First-principles data

Formula; Space group; System; Theory; Remark; Result
gaseous LaCl3(NCMe); -; name: (acetonitrile)trichlorolanthanum; ωB97X-D3(BJ); -; "q_Hirshfeld(La) 0.79 e; Hirshfeld charge per Cl atom -0.35 e; Hirshfeld charge on the acetonitrile ligand 0.27 e"
an interstitial O2 molecule in amorphous In-Ga oxide (In:Ga = 1:2); -; charge -2, as a peroxide ion, with O bonded to Ga at 2.07 Å, Ga at 2.19 Å, and O bonded to Ga at 2.00 Å; r2SCAN; a learned potential made the glass; "bond distance R_O–O 1.483 Å; highest harmonic wavenumber of the defect with the host atoms frozen 861 cm^-1; mean q_Bader of that O -0.71 e"
layered hexagonal (held flat) AlN with Ca on 8.33% of the cation sites and Si on 8.33% of the cation sites; -; clamped to the wurtzite phase's (0001) plane at -2% biaxial strain, one quasi-random Al40Ca4Si4N48 cell; r²SCAN+rVV10; -; "effective coordination number (ECN) of Al 3.2; average bond length of Al 1.783 Å; effective coordination number (ECN) of Ca 4.1; average bond length of Ca 2.099 Å; effective coordination number (ECN) of Si 3.3; average bond length of Si 1.698 Å"
CH3CH2CH3 adsorbed on Si-terminated tetragonal WSi2(112); -; -; r²SCAN+rVV10//rev-vdW-DF2; the same calculation in rev-vdW-DF2 missed its lab check on binding energies; "harmonic Gibbs free energy of adsorption at 10 Pa and 200 °C 0.74 eV; harmonic Gibbs free energy of adsorption at 10 Pa and 300 °C 0.95 eV; harmonic Gibbs free energy of adsorption at 10 Pa and 400 °C 1.15 eV"
aluminium phosphide; F-43m, cubic; coherent twin boundary with (111) as the twin plane, a rotation twin; r2SCAN; -; "normal displacement across the fault (positive for expansion) 0.009 Å; fault-induced potential step ΔV (electron potential energy), crossing towards the cation face 0.033 eV"
bare Ru(0001); -; "H2 adsorbed on a full inhibitor layer of HCOOH (bound by HCOOH → CHO2* + ½ H2; 7.6 per nm²), 1.57 nm² cell"; RPBE//r²SCAN+rVV10; r2SCAN+rVV10 missed its lab check on layers' densities and losses; energy of molecular adsorption, with negative values meaning bound 0.21 eV
NbRh3; Pm-3m; -; PBEsol; not checked against measurements; "λ 0.243; transport electron-phonon coupling constant λtr 0.243; ω_log 21.7 meV"
TiO2(101) (anatase, clean surface); -; "O atom (in C5HF6O2; bonded to C, and to Ti of the surface; one of 2 alike) of reacted hexafluoroacetylacetone (enol) (split into C5HF6O2 (on Ti) and H (on O)), coverage 0.86 per nm²"; r²SCAN ΔSCF on r²SCAN+rVV10 geometries; "not checked against measurements; other products may be lower"; "core-level O 1s binding-energy shift (relative to O bonded to C in gaseous Hhfac) -1.55 eV; initial-state part of the O 1s shift (relative to O bonded to C in gaseous Hhfac) 0.03 eV; final-state (screening) part of the O 1s shift (relative to O bonded to C in gaseous Hhfac) -1.58 eV"
gas-phase dissociative ionization e⁻ + V(NEtMe)4 → V(NEtMe)3⁺ (rearranged) + NEtMe + 2 e⁻; -; -; PBE0-D3(BJ)//ωB97X-D3(BJ); not checked against measurements; thermochemical onset at 0 K 8.45 eV
gaseous 1,3-dimethylimidazol-2-ylidene (IMe); -; "N atom (bonded to 3 C; one of 2 alike), isolated molecule"; r²SCAN on r²SCAN+rVV10 geometries; -; "ground-state QTAIM charge of N -1.36 e; Bader charge on N in the core-hole state, including the charge of the hole -1.22 e"
reaction MoH2(EtCp)2* → MoH2(EtCp)* + (EtCp)* on Mo(110); -; -; harmonic transition-state theory on r²SCAN+rVV10//rev-vdW-DF2; "the same calculation in rev-vdW-DF2 missed its lab check on barriers; it probably has a faster way to split"; "log10 of the forward rate constant in s⁻¹ at 200 °C 8.5; log10 of the forward rate constant in s⁻¹ at 300 °C 9.3; log10 of the forward rate constant in s⁻¹ at 400 °C 9.8; log10(k_rev/s⁻¹) at 300 °C, per site at unit coverages 5.1; log10 of the reactive sticking probability at 300 °C 0.0"
amorphous phase of In-Ga-Zn-O with 2:1:1 cation stoichiometry; -; "In atom (bonded to 5 O and 1 H; to 6 O without the defect; 2.02 Å from the defect) at an O vacancy holding two H (charge 0; as two H on metals; the missing O was bonded to 4 In; nearest metals In at 1.9 Å, In at 2.4 Å, In at 2.6 Å, In at 3.5 Å and In at 3.6 Å)"; HSE06 on r²SCAN geometries; "such values missed their lab check, which had only other elements; a learned potential made the glass; includes a lasting rearrangement of the glass"; C_Q (e²qQ/h) of ¹¹⁵In 135 MHz
elementary step CH3CH(CH3)NCCH3* + * → CH3C(CH3)NCCH3* + H* on θ-CuAl2(001) with Al termination; -; -; RPBE//rev-vdW-DF2; not checked against measurements; reaction energy for separately adsorbed reactants and products 0.37 eV
amorphous Si3N4 with 4.3 NH2 and 4.3 NH per nm²; -; "reaction N-H* + Hf(NEtMe)4 → N-Hf(NEtMe)3* + HNEtMe (Hf(NEtMe)4 = tetrakis(ethylmethylamido)hafnium) at a full inhibitor layer of acetic acid (bound by AcOH + NH2* → C2H3O2* + NH3; 4.3 per nm²), less one molecule per cell,, 1.16 nm² cell, gas at 10 Pa"; transition-state theory on rev-vdW-DF2//r²SCAN+rVV10; "not checked against measurements; its edge-sharing tetrahedra may be unusually reactive; one patch of a glass that a learned potential made; the slab has a lower form; with estimated vibrations"; log10 of the reactive uptake coefficient at 250 °C -12.9
gallium(III) arsenide; -; point defect Ga_As, charge +1, spin 3/2, about Td symmetry, nucleus: As with 4 Ga at 2.45 Å, 6.95 Å from the atom with the most spin, mean of 12 alike; DD-PBE0 on HSE06 geometries; "the ground state is unsure; the isotropic part lacks core polarization"; "⁷⁵As isotropic hyperfine coupling constant a_iso 0.39 MHz; b(⁷⁵As) (anisotropic hf term, A∥ = a + 2b) 0.54 MHz"
alpha-aluminium oxide; -; point defect Pb_Al, charge +1; r2SCAN; -; off-center displacement of Pb 0.17 Å
gas-phase reaction MoEt6 + H2O → MoEt5(OH) + C2H6; -; -; CCSD(T)//PBE0-D3(BJ); not checked against measurements; molar enthalpy of reaction, Δ_rH_m, at 298 K -128.8 kJ mol⁻¹
aqueous [Cu(SO3)(H2O)]⁻; -; "linear, singlet, ligand bound by 1 S; ligand, in any protonation state: sulfite"; ωB97M-V/SMD//B3LYP-D4 with no outer waters; -; "highest occupied orbital eigenvalue εH -8.386 eV; energy of the lowest unoccupied molecular orbital (which may be diffuse) 0.663 eV; solvation energy ΔE_solv in implicit solvent -452.4 kJ mol⁻¹; dipole moment relative to the centre of mass 21.18 D"
the aqueous equilibrium [Co(C3H4N2)(H2O)5]²⁺ + C3H4N2 ⇌ [Co(C3H4N2)2(H2O)4]²⁺ + H2O; -; ligand, in any protonation state: imidazole; PBE0-D3(BJ)/SMD//B3LYP-D4 with 12 explicit outer waters; "the same calculation in ωB97M-V/SMD missed its lab check; the method's mean absolute error on like measurements is 2.2 log units"; log K for binding at 25 °C 1.9
amorphous InGaZnO4 with a low mass density of 4.75 g cm⁻³; -; O atom (bonded to 1 In, 2 Ga and 1 Zn at 1.84 to 2.35 Å), defect-free, quenched sample 6; r2SCAN; "such values missed their lab check; a learned potential made the glass"; "¹⁷O quadrupole coupling C_Q (eQV_zz/h) -3.54 MHz; EFG asymmetry parameter η 0.46"
the gas-phase reaction SiH3(hfac) → SiH3 + hfac; -; hfac: hexafluoroacetylacetonato; ωB97M-V//PBE0-D3(BJ); not checked against measurements; "BDE at 298 K 408.9 kJ mol⁻¹; reaction Gibbs energy, ΔrG, at T = 298 K and p = 1 bar 355 kJ mol⁻¹; reaction Gibbs energy, ΔrG, at T = 500 K and p = 1 bar 317 kJ mol⁻¹; reaction Gibbs energy, ΔrG, at T = 700 K and p = 1 bar 280 kJ mol⁻¹"
the bcc Mo(110) / CsCl-type RuAl(110) junction; -; listed from the bottom up, matched at 4:2 surface cells, strained by up to 2.8%, close-packed rows parallel; PBEsol; "the same calculation in r2SCAN missed its lab check; an idealized interface"; interfacial work of adhesion, RuAl overlayer on Mo 5.69 J m⁻²
gaseous GaMe(vinyl); -; name: methyl(vinyl)gallium; r²SCAN-D4//ωB97X-D3(BJ); not checked against measurements; "vertical ionization potential 7.16 eV; AIE 6.05 eV; vertical electron affinity (VEA) 0.54 eV; electron affinity (adiabatic) 1.04 eV; vertical electron detachment energy of the anion 1.35 eV"
tantalum metal; Im-3m, cubic; C–vacancy complex, C next to 6 Ta, including the vacancy's formation, C taken from diamond; PBEsol on rescaled r²SCAN geometries; not checked against measurements; solution energy without ZPE correction 1.82 eV